Calculated properties

hydroxylated α-Al<sub>2</sub>O<sub>3</sub>(0001) slab carrying 15.3 bridging OH groups per square nanometre, reaction O-H* + YCp3 → O-Y(C5H5)2* + CpH (first ligand exchange), 1.37 nm² cell by r²SCAN+rVV10 => length of the new Y-O bond in the product 2.16 Å
bixbyite indium(III) oxide, Mn<sub>In</sub> defect, C2-symmetric In site, charge +2, 2 unpaired electrons, no free-carrier scattering, 1e20 defects/cm³ by PBEsol (partly with r²SCAN force constants) + T-matrix and Boltzmann transport (remark: the same calculation in r2SCAN missed its lab check on dopants that give free carriers; leaves out scattering by the defect's spin or reorientation) => mean phonon-defect scattering rate from the mass change alone (0.5 THz) 0.0046 ns⁻¹, mean phonon-defect scattering rate from the mass change alone (1 THz) 0.070 ns⁻¹, mean phonon-defect scattering rate from the mass change alone (1.5 THz) 0.35 ns⁻¹, mean phonon-defect scattering rate from the mass change alone (2 THz) 1.1 ns⁻¹, mean phonon-defect scattering rate from the mass change alone (3 THz) 5.9 ns⁻¹, mean phonon-defect scattering rate from the mass change alone (4 THz) 22 ns⁻¹
the aqueous cleavage of the Si-Si bond of SiH(OH)2-SiH3 (a cluster model of silicon) by water (helped by NH3), 3 further explicit waters, etchant at 1 mol/L, an alternative to the lowest path found, associative path by DLPNO-CCSD(T)/CBS//B3LYP-D4 plus ωB97M-V/SMD solvation (remark: this method missed its lab check) => Gibbs energy barrier at 25 °C (largest rise from the reactants or any minimum reached first) 60.3 kJ/mol
titanium in P6<sub>3</sub>/mmc, #194, Zn<sub>Ti</sub> defect by optB86b-vdW on r²SCAN geometries (remark: not checked against measurements) => solution energy (against bulk Zn) -0.31 eV
bare Cu(111), P atom (bonded to 4 O) of intact adsorbed PO(OMe)3, coverage 1.14 per nm² by r²SCAN+rVV10 => shortest bond length P-O 1.48 Å, longest bond length P-O 1.58 Å, height above the adsorbate-free surface's top heavy atom 3.2 Å
beta-gallium(III) oxide in C2/m, #12, Li<sub>Ga</sub> defect, charge 0, spin 1, on the Ga site with 4 O at a mean 1.84 Å, about C1 symmetry, nucleus: O with 3 Ga at 1.85 to 2.00 Å, 4.93 Å from the atom with the most spin by r²SCAN on HSE06 geometries (remark: in a test radical the isotropic part was over 25% off the all-electron value) => isotropic ¹⁷O hyperfine coupling a -18.4 MHz, axial ¹⁷O hyperfine coupling b (A∥ = a + 2b) -13.4 MHz
cubic yttria, Sb<sub>Y</sub> defect, charge -3, spin 1/2, on the Y site with 6 O at a mean 2.28 Å, about C2 symmetry, nucleus: Sb with 2 O at 2.15 to 2.16 Å, part of the defect and with the most spin by HSE (remark: this charge is never the stable one; the sign means little, as η is near 1) => quadrupole coupling eQVzz/h of ¹²¹Sb 843 MHz, field-gradient asymmetry η 0.93
anatase TiO2 in I41/amd, Al on Ti's site, net spin 2 μB at charge +1 and 1 μB at charge 0 by r²SCAN (remark: the same atoms are lower as another defect; one charge would lose its carrier to a band; the host also self-traps holes; from an extrapolated curve; such barriers missed their lab check, and real ones can be far lower) => classical capture barrier from the configuration-coordinate curves (hole capture at charge 0) 0.19 eV, Marcus capture barrier (hole capture at charge 0) 0.20 eV
normal spinel magnesium aluminate, Be<sub>Mg</sub> defect by r²SCAN => unpaired electrons (charge +1) 1, unpaired electrons (charge 0) 0.0
cassiterite (tin dioxide), Al<sub>Sn</sub> defect, neutral, 1 unpaired electron, 1e20 defects/cm³, averaged over directions by PBEsol (partly with r²SCAN force constants) + T-matrix and Boltzmann transport (remark: the same calculation in r2SCAN missed its lab check; leaves out scattering by the defect's spin or reorientation; sensitive to a small gap between the defect's levels) => lattice thermal conductivity at 300 K (with only the defect's mass change) 33.4 W/(m K), lattice thermal conductivity at 300 K (with only the defect's force-constant change) 27.5 W/(m K)
the second transition state in the aqueous cleavage of the Si-N bond of SiF3-N(CH3)2 (a cluster model of SiCN) by water, 3 further explicit waters, in pure water, associative path; at this point: H transfer by ωB97M-V/SMD//B3LYP-D4 (remark: a structure keeps a stray imaginary mode) => Si-N Wiberg bond order (bond to the leaving group) 0.69, intrinsic atomic orbital charge on the central Si 1.96 e, intrinsic atomic orbital charge on the leaving N -0.70 e
H-transfer step from adsorbed CH<sub>2</sub>CHCH to the Pt(111) surface, CH<sub>2</sub>CHCH* → CHCHCH* + H* by harmonic transition-state theory on RPBE//rev-vdW-DF2 => log10 of the forward rate constant in s⁻¹ (200 °C) 4.4, log10 of the forward rate constant in s⁻¹ (300 °C) 6.0, log10 of the forward rate constant in s⁻¹ (400 °C) 7.1, log10 of the backward rate constant in s⁻¹ (300 °C, per site at unit coverages) 7.0
amorphous mixed oxide of indium, gallium and zinc in the atomic proportions 3:1:2, O atom (bonded to 2 In and 2 Zn; 3.01 Å from the defect) at an O vacancy holding one H (charge +1; as H on metal; the missing O was bonded to 3 In and 1 Ga; nearest metals Ga at 1.9 Å, In at 2.2 Å, In at 2.3 Å, In at 2.7 Å and Zn at 3.0 Å) by r²SCAN (remark: such values missed their lab check; a learned potential made the glass) => quadrupole coupling C_Q of ¹⁷O 1.58 MHz, field-gradient asymmetry η 0.64
α-cristobalite SiO<sub>2</sub>(101) at 4.9 NH<sub>2</sub>/nm², etch step (*O)3SiF + H2O(g) → (*O)2SiF(OH) + *OH (H2O breaking the Si-O back bond), 1.63 nm² cell by r²SCAN+rVV10 (remark: this method missed its lab check on barriers; the surface is metastable, as it has a lower form) => activation barrier (from the adsorbed state) 1.36 eV, transition-state energy (relative to the separated reactants) 0.84 eV, reverse barrier 1.10 eV
gaseous ScCl3(thf)⁺, doublet, cation of: trichloro(tetrahydrofuran)scandium by ωB97X-D3(BJ) => zero-point energy 3.361 eV
C in Fd-3m, Nb on C's site, charge 0, spin 1/2, about D2d symmetry, nucleus: C with 4 C at 1.50 to 1.56 Å, 2.57 Å from the atom with the most spin, mean of 4 alike by PBEsol on HSE06 geometries => isotropic ¹³C hyperfine coupling a -1.17 MHz, axial ¹³C hyperfine coupling b (A∥ = a + 2b) 0.72 MHz, net spin on the atom (in its Voronoi cell) 0.005 electrons